Calculated properties

* AuInMoS4 (P2): r2SCAN+rVV10 formation energy -0.65 eV per atom